Calculated properties

scalar-relativistic Hartree-Fock predicts that an isolated pair of neutral Se and Hf atoms (lowest electronic state found, spin-unrestricted) (remark: unlike r2SCAN's) has a net number of unpaired spins at a separation of 1.1 Å of 4 and a net number of unpaired spins at a separation of 1.4 Å of 4.
scalar-relativistic ωB97M-V predicts that an isolated Mg⁰–Ta⁰ atom pair (spin treatment: unrestricted, state: lowest found) (remark: unlike r2SCAN's) has a net number of unpaired spins at a separation of 0.3 Å of 1, a net number of unpaired spins at a separation of 0.6 Å of 1, a net number of unpaired spins at a separation of 2.4 Å of 3 and a net number of unpaired spins at a separation of 2.6 Å of 3.
scalar-relativistic MP2 gives an isolated C⁰–Ta⁰ atom pair (spin treatment: unrestricted, state: lowest found) (remark: unlike r2SCAN's) a net number of unpaired spins at a separation of 1 Å of 1.
scalar-relativistic Hartree-Fock predicts that an isolated P⁰–Hg⁰ atom pair (spin treatment: unrestricted, state: lowest found) (remark: unlike r2SCAN's) has a net number of unpaired spins at a separation of 2 Å of 3.
scalar-relativistic ωB97M-V gives an isolated Ti⁰–Co⁰ atom pair (spin treatment: unrestricted, state: lowest found) (remark: unlike r2SCAN's) a net number of unpaired spins at a separation of 0.45 Å of 1.
scalar-relativistic r2SCAN predicts that an isolated Ti⁰–Ge⁰ atom pair (spin treatment: unrestricted, state: lowest found) has a net number of unpaired spins at a separation of 1.3 Å of 2, a net number of unpaired spins at a separation of 1.4 Å of 2, a net number of unpaired spins at a separation of 1.5 Å of 2, a net number of unpaired spins at a separation of 1.6 Å of 2, a net number of unpaired spins at a separation of 1.8 Å of 2 and a net number of unpaired spins at a separation of 2 Å of 4.
scalar-relativistic LDA predicts that an isolated Ba⁰–Pt⁰ atom pair (spin treatment: unrestricted, state: lowest found) (remark: unlike r2SCAN's) has a net number of unpaired spins at a separation of 0.5 Å of 0.00.
scalar-relativistic r2SCAN predicts that an isolated Sr⁰–Pd⁰ atom pair (spin treatment: unrestricted, state: lowest found) has a net number of unpaired spins at a separation of 1.4 Å of 0.00, a net number of unpaired spins at a separation of 1.5 Å of 0.00, a net number of unpaired spins at a separation of 1.6 Å of 0.00, a net number of unpaired spins at a separation of 1.8 Å of 0.00, a net number of unpaired spins at a separation of 2 Å of 0.00 and a net number of unpaired spins at a separation of 2.2 Å of 0.00.
scalar-relativistic ωB97M-V gives an isolated H⁰–Rh⁰ atom pair (spin treatment: unrestricted, state: lowest found) (remark: unlike r2SCAN's) a net number of unpaired spins at a separation of 0.3 Å of 0.00 and a net number of unpaired spins at a separation of 0.35 Å of 0.00.
scalar-relativistic r2SCAN gives an isolated C⁰–Rb⁰ atom pair (spin treatment: unrestricted, state: lowest found) a net number of unpaired spins at a separation of 0.9 Å of 1, a net number of unpaired spins at a separation of 1 Å of 1, a net number of unpaired spins at a separation of 1.1 Å of 1, a net number of unpaired spins at a separation of 1.2 Å of 1, a net number of unpaired spins at a separation of 1.3 Å of 1 and a net number of unpaired spins at a separation of 1.4 Å of 1.
scalar-relativistic LDA predicts that an isolated Ag⁰–Hf⁰ atom pair (spin treatment: unrestricted, state: lowest found) (remark: unlike r2SCAN's) has a net number of unpaired spins at a separation of 0.7 Å of 3, a net number of unpaired spins at a separation of 1.8 Å of 1, a net number of unpaired spins at a separation of 2 Å of 1 and a net number of unpaired spins at a separation of 2.2 Å of 1.
scalar-relativistic r2SCAN gives an isolated Si⁰–Ar⁰ atom pair (spin treatment: unrestricted, state: lowest found) a net number of unpaired spins at a separation of 0.15 Å of 0.00, a net number of unpaired spins at a separation of 0.2 Å of 0.00, a net number of unpaired spins at a separation of 0.25 Å of 0.00, a net number of unpaired spins at a separation of 0.3 Å of 0.00, a net number of unpaired spins at a separation of 0.35 Å of 0.00 and a net number of unpaired spins at a separation of 0.4 Å of 2.
scalar-relativistic r2SCAN predicts that an isolated C⁰–Hg⁰ atom pair (spin treatment: unrestricted, state: lowest found) has a net number of unpaired spins at a separation of 0.2 Å of 0.00, a net number of unpaired spins at a separation of 0.25 Å of 0.00, a net number of unpaired spins at a separation of 0.3 Å of 0.00, a net number of unpaired spins at a separation of 0.35 Å of 0.00, a net number of unpaired spins at a separation of 0.4 Å of 0.00 and a net number of unpaired spins at a separation of 0.45 Å of 0.00.
scalar-relativistic r2SCAN gives an isolated S⁰–Zr⁰ atom pair (spin treatment: unrestricted, state: lowest found) a net number of unpaired spins at a separation of 0.5 Å of 0.00, a net number of unpaired spins at a separation of 0.6 Å of 0.00, a net number of unpaired spins at a separation of 0.7 Å of 0.00, a net number of unpaired spins at a separation of 0.8 Å of 0.00, a net number of unpaired spins at a separation of 0.9 Å of 0.00 and a net number of unpaired spins at a separation of 1 Å of 2.
scalar-relativistic r2SCAN gives an isolated Al⁰–Ru⁰ atom pair (spin treatment: unrestricted, state: lowest found) (remark: spin-contaminated, so the true ground state's may differ) a net number of unpaired spins at a separation of 0.7 Å of 1, a net number of unpaired spins at a separation of 1.8 Å of 1 and a net number of unpaired spins at a separation of 2 Å of 1.
scalar-relativistic Hartree-Fock predicts that an isolated pair of neutral Zn and Ir atoms (lowest electronic state found, spin-unrestricted) (remark: unlike r2SCAN's) has a net number of unpaired spins at a separation of 1.6 Å of 3 and a net number of unpaired spins at a separation of 1.8 Å of 3.